Calculations on a freestanding sheet of SnZnTe₂ (R3m, No. 160) (N = 3 layers) with PBE+D3(BJ) (remark: doubtful) yield an E_vac − E_F of 5.58 eV.
With PBE, we obtain for the (110) facet of NbC (niobium carbide) (F4̄3m, No. 216) (film thickness 6.8 Å) an E_vac − E_F of 3.93 eV. Experimentally, NbC (Fm-3m) has a work function of 3.8 eV.
With PW91, we obtain for a (001)-cut slab of Co (cobalt) (t ≈ 12 Å, outermost Co atoms replaced with Fe) an E_vac − E_F of 4.72 eV.
Calculations on the (101̄0) facet of yuanjiangite (AuSn) (film thickness 7.5 Å) with PBE yield an E_vac − E_F of 4.14 eV.
Calculations on the (110) facet of NbWC₂ (P4/mmm, No. 123) (film thickness 4.4 Å) with PBE yield an E_vac − E_F of 3.86 eV.
Calculations on a freestanding sheet of PdAs₂ (palladium diarsenide) (I4/mmm, No. 139) (N = 5 layers) with rev-vdW-DF2 yield an E_vac − E_F of 4.71 eV.
With PBE, we obtain for the (010) facet of PtNiGeSi (Pmn2₁, No. 31) (film thickness 10.8 Å) an E_vac − E_F of 4.67 eV.
Calculations on the (311) surface of antifluorite Mg2Ge (Fm-3m) (9.6 Å film) with LAK yield an E_vac − E_F of 3.99 eV.
With PBE, we obtain for the (010) surface of SrCuFeO3 (Amm2) (3.9 Å film) an E_vac − E_F of 3.86 eV.
With WC, we obtain for a (001) film of Fe (about 13 Å thick) an E_vac − E_F of 3.54 eV.
With PBEsol, we obtain for the (001) facet of CoFe (P2/c, No. 13) (film thickness 3.4 Å) an E_vac − E_F of 4.48 eV.
Calculations on the (001) facet of FeB-type hafnium monosilicide (Pnma, No. 62) (film thickness 13.1 Å) with revPBE yield an E_vac − E_F of 3.93 eV.
Calculations on the (001) facet of B20 AuBe (film thickness 7.0 Å) with LDA yield an E_vac − E_F of 5.15 eV.
Calculations on the (001) facet of rock salt indium nitride (Fm3̄m, No. 225) (film thickness 18.6 Å) with PBEsol (remark: doubtful) yield an E_vac − E_F of 4.33 eV.
With r2SCAN+rVV10, we obtain for the (112̄0) facet of HfNb₂ (P3̄m1, No. 164) (film thickness 7.1 Å) an E_vac − E_F of 4.71 eV.
With PBEsol, we obtain for the (100) facet of TiVO₄ (I4̄m2, No. 119) (film thickness 3.8 Å) an E_vac − E_F of 4.65 eV.
Calculations on a (001)-cut slab of MnTe₂ (manganese ditelluride) (t ≈ 8 Å, outermost Mn atoms replaced with Cr) with r²SCAN yield an E_vac − E_F of 5.09 eV.
With PBE+D3(BJ), we obtain for a freestanding sheet of Pt₂STe (R3m, No. 160) (N = 4 layers) (remark: doubtful) an E_vac − E_F of 4.59 eV.
With LDA, we obtain for a freestanding sheet of WMoO₆ (Amm2, No. 38) (N = 2 layers) (remark: doubtful) an E_vac − E_F of 8.90 eV.
With PBE, we obtain for the (100) facet of HfZrN (Pmn2₁, No. 31) (film thickness 4.9 Å) an E_vac − E_F of 3.42 eV.
With r²SCAN, we obtain for the (001) facet of RuNiGe₂ (P2₁, No. 4) (film thickness 4.7 Å) an E_vac − E_F of 4.74 eV.
Calculations on the (110) facet of Ta₃MoCo₂ (Fmm2, No. 42) (film thickness 4.2 Å) with PBEsol yield an E_vac − E_F of 4.22 eV.
Calculations on the (112̄0) facet of PtNiAl₃ (P3m1, No. 156) (film thickness 4.1 Å) with r²SCAN yield an E_vac − E_F of 4.80 eV.
Calculations on the (100) facet of CoCu₄ (C2/m, No. 12) (film thickness 11.0 Å) with PBEsol yield an E_vac − E_F of 4.75 eV.
With r²SCAN, we obtain for the (110) facet of Mn₃Si (trimanganese silicide) (Fm3̄m, No. 225) (film thickness 7.9 Å) (remark: doubtful) an E_vac − E_F of 4.64 eV.
With LDA, we obtain for the (0001) surface of hcp Au (P63/mmc) (7.3 Å film) an E_vac − E_F of 5.55 eV. When Au (Fm-3m) is measured, the work function is 5.31 eV (photoelectric).
With r²SCAN, we obtain for a (111)-cut slab of PtFe₃ (t ≈ 8 Å, outermost Pt atoms replaced with Au) an E_vac − E_F of 5.05 eV.
With rev-vdW-DF2, we obtain for the (100) facet of TiSi2-type titanium digermanide (film thickness 4.9 Å) an E_vac − E_F of 4.48 eV.
Calculations on the (110) facet of RuO₂ (ruthenium dioxide) (Pa3̄, No. 205) (film thickness 5.1 Å) with r²SCAN yield an E_vac − E_F of 4.89 eV. When RuO2 (P42/mnm) is measured, the work function is 5 eV (approximate, electrode).
Calculations on the (100) facet of BaMnCoAs₂ (I4̄m2, No. 119) (film thickness 8.0 Å) with PBE (remark: doubtful) yield an E_vac − E_F of 3.47 eV.
Calculations on a freestanding sheet of NiSBr (Pmmn, No. 59) (N = 2 layers) with rev-vdW-DF2 yield an E_vac − E_F of 5.62 eV.
Calculations on the (110) surface of rock-salt ZrC (Fm-3m) (9.9 Å film) with LDA yield an E_vac − E_F of 3.60 eV. Experimentally, ZrC (Fm-3m) has a work function of 3.9 eV.